Simulation summary

[PBE+D3] Al2CS in P3m1, #156, Ga atom occupying an Al lattice site (4-fold site), 1 in 18: calculated largest eigenvalue gap in the neighborhood of the Fermi level = 1.664 eV, calculated occupied-unoccupied gap = 1.664 eV
[r2SCAN+rVV10] HfTiO4 in C2/m, neutral H interstitial, 36-atom cell: calculated largest eigenvalue gap in the neighborhood of the Fermi level = 3.577 eV, calculated occupied-unoccupied gap = 0.342 eV; vs expt.: HfTiO4 (orthorhombic, Pbcn): optical gap = 3.42 eV (nanostructure, nanocrystalline sputtered film, allowed indirect transition, optical transmission)
[HSE06@PBE] Cd2MgS3 in P3m1: calculated largest eigenvalue gap in the neighborhood of the Fermi level = 2.554 eV, calculated occupied-unoccupied gap = 2.554 eV
[PBE] InAlO3 in R3m, neutral Al vacancy, 35-atom cell: calculated largest eigenvalue gap in the neighborhood of the Fermi level = 1.916 eV, calculated occupied-unoccupied gap = 0.145 eV
[HSE06] SbScSe2Te in R3m: calculated largest eigenvalue gap in the neighborhood of the Fermi level = 0.756 eV, calculated occupied-unoccupied gap = 0.756 eV
[HSE06] Hf3TiS8 in P2/m: calculated largest eigenvalue gap in the neighborhood of the Fermi level = 1.419 eV, calculated occupied-unoccupied gap = 1.419 eV
[PBE] Zn5Se2Te3 in Cm, #8: calculated largest eigenvalue gap in the neighborhood of the Fermi level = 0.541 eV, calculated occupied-unoccupied gap = 0.541 eV
[optB88-vdW] indium gallium aluminum oxide (InGaAl2O6) in Cm, #8, neutral O interstitial, 30-atom cell: calculated largest eigenvalue gap in the neighborhood of the Fermi level = 2.704 eV, calculated occupied-unoccupied gap = 2.704 eV
[HSE06+D3(BJ)] Al4As3Sb in P3m1, #156, neutral vacant Al site (site 1 of 4), 32-atom cell (remark: doubtful: the moment doesn't fit the electron count, so bands are partly filled on this k-mesh): calculated largest eigenvalue gap in the neighborhood of the Fermi level = 0.948 eV, calculated occupied-unoccupied gap = 0.000 eV, net spin magnetisation per cell = 2.002 μ_B, maximum spin magnetic moment on a single atom = 0.286 μ_B
[LAK] Ga4Se3S in P3m1, #156, neutral Li in an interstitial position, 32-atom cell: calculated largest eigenvalue gap in the neighborhood of the Fermi level = 1.678 eV, calculated occupied-unoccupied gap = 0.000 eV
[HSE03] Cd4S3Se in P3m1, #156, neutral vacant Cd site (site 1 of 4), 32-atom cell (remark: doubtful: the moment doesn't fit the electron count, so bands are partly filled on this k-mesh): calculated largest eigenvalue gap in the neighborhood of the Fermi level = 1.480 eV, calculated occupied-unoccupied gap = 0.000 eV, net spin magnetisation per cell = 1 μ_B, maximum spin magnetic moment on a single atom = 0.268 μ_B
[LDA] yttrium indium nitride (YInN2) in Cmmm, #65, C atom occupying a N lattice site (site 3 of 4), 6.25% C: calculated largest eigenvalue gap in the neighborhood of the Fermi level = 0.643 eV, calculated occupied-unoccupied gap = 0.000 eV